First-principles data

Within PET-OMAD-S (machine-learned potential), RbCaSb (100) in P4/nmm, No. 129 (13.3 Å slab) is found to have a surface energy of 0.4 J/m2. The (100) surface of PtNi2Ga in I-4m2 (3.7 Å film) was studied in r2SCAN, where its surface energy equals 2.0 J/m2. SrTaIr (100) in P4/nmm, No. 129 (9.0 Å slab) was studied in r2SCAN, where its surface energy equals 1.5 J/m2. ZrTa3Al2C2 (11-20) in P3m1, No. 156 (6.2 Å slab) was studied in PBEsol, where its surface energy equals 2.8 J/m2.